1. HfO2 in the tetragonal P42/nmc structure with Sc replacing 6.25% of the cations, charge-balanced by vacancies on 1.56% of the O sites, clamped to the polar phase's (111) plane at 0% biaxial strain, in its own lowest orientation, one quasi-random Hf30Sc2O63 cell: r²SCAN+rVV10 (remark: this method missed its lab check; the tetragonal cell is distorted, and is tetragonal only on average) energy above the polar Pca2_1 film 48.9 meV per formula unit
2. Hf0.5Zr0.5O2 (polar orthorhombic, No. 29) doped with Ca and Ta on 6.25% and 12.5% of the cation sites respectively, stress-free, one quasi-random Hf13Zr13Ta4Ca2O64 cell, uniform polarization reversal with oxygen crossing the cation planes, through Pbcm: DFT (LDA) (remark: not checked against measurements) energy barrier to polarisation reversal, ΔE_b 140.1 meV per formula unit, ΔE(reversed − initial), same dopant site occupancy 3.0 meV per formula unit, P_s along c (ΔP/2) 67.4 μC/cm²
3. α-alumina, silicon–yttrium defect pair (SiAl–YAl), charge +1: DFT-r2SCAN 3-atom average of the O net atomic charge (Bader) at 1.5 Å from the defect center -1.62 e, mean Bader charge on the 3 O atoms in the lower-valued of 2 groups at 2.8 Å from the defect centre -1.66 e, average Bader charge of 3 O atoms 2.8 Å from the defect center (higher-valued of 2 types at that distance) -1.60 e, 2-atom average of the Al net atomic charge (Bader) at 2.9 Å from the defect center 2.51 e, 3-atom average of the Al net atomic charge (Bader) at 3.0 Å from the defect center 2.51 e, 2-atom average of the O net atomic charge (Bader) at 4.3 Å from the defect center -1.67 e
4. amorphous indium gallium zinc oxide with an atomic ratio of In:Ga:Zn = 1:1:2, In atom (bonded to 4 O; 3.74 Å from the defect) at an O vacancy holding one H (charge +1; as H on metal; the missing O was bonded to 2 Ga and 1 Zn; nearest metals Ga at 1.8 Å, Zn at 2.2 Å, Ga at 2.9 Å, Zn at 3.1 Å and Zn at 3.2 Å): LAK on r²SCAN geometries (remark: such values missed their lab check, which had only other elements; a learned potential made the glass; includes a lasting rearrangement of the glass; the sign means little, as η is near 1) ¹¹⁵In quadrupolar coupling constant C_Q 260 MHz
5. Ni(CO)4(ads) on (Al,Ni)-terminated NiAl(110) with CH3CH(CH2)CH3(ads) already present at 2.1 nm⁻², 0.94 nm² cell: rev-vdW-DF2 (remark: an adsorbed state may be short-lived) q_Bader(ads) -0.98 e, adsorption-induced work function shift Δφ 0.10 eV, upper end of the adsorbate's harmonic vibrational spectrum 2023 cm⁻¹
6. clean Ge(001)-(2×1) apart from the reaction site, reaction GeH2* → GeH* + H* (decomposition of an adsorbed fragment; the group's H moves to a surface Ge atom that is bonded to its site) bridging neighbouring atoms of two dimers in one row (Ge and Ge), 2.56 nm² cell: HSE06-D3(BJ)//r²SCAN+rVV10 (remark: not checked against measurements; the surface rearranged as it relaxed) reaction energy to the product, at the best site found -0.72 eV
7. Sb at a Σ = 13 (510)[001] symmetric tilt GB in body-centred cubic Mo, one solute atom per 0.76 nm²: RPBE (remark: only its sign in r2SCAN was checked against measurements) Rice-Wang change in work of separation per solute atom, solute at its most stable site on either fracture surface (negative if embrittling) -2.23 eV
8. amorphous oxide of Ga and Zn in the atomic ratio 2:1, Zn atom (bonded to 4 O at 1.95 to 2.19 Å), defect-free, quenched sample 8: DFT-r2SCAN (remark: such values missed their lab check; a learned potential made the glass) ⁶⁷Zn NMR quadrupolar coupling parameter C_Q 26.1 MHz, quadrupolar asymmetry 0.73